Simulation summary

With PBEsol ΔSCF on HSE06 geometries, we obtain for an O atom (bonded to 1 Si at 1.67 Å and 2 Hf at 2.10 to 2.11 Å; 2.3 Å from the defect's centre; 0.3 Å into the monoclinic HfO2 from the interface) at an O vacancy (charge +1; spin moment 1 μB; 2.6 Å into the monoclinic HfO2 from the interface) in a stack of monoclinic HfO2(001) slab supported on non-crystalline SiO2 (remark: atoms' shifts narrowly missed their lab check; one small model of the interface; the mean of any spin-split line) an O 1s core-level shift relative to the mean binding energy inside the defect-free monoclinic HfO2 of 1.03 eV.